Calculated properties

- Zr$_4$GaB (#124): optPBE-vdW volume 18.6 Å³ per atom
- SrSnS$_2$ (#166): PBEsol density 4.391 g/cm³, mean distance to the nearest neighbour 2.940 Å, lattice constant a 4.159 Å, lattice constant c 20.48 Å, shortest distance from Sn to another atom 2.934 Å
- C$_{18}$H$_8$S$_4$ (#14): rVV10 theoretical smallest direct gap 1.714 eV
- Pd$_6$AgAl$_2$ (#69): r²SCAN volume 14.8 Å³ per atom